Calculated properties

Q: What does r2SCAN+rVV10 give for tetragonal BiOCl (P4/nmm)?
A: The cohesive energy is 3.74 eV per atom.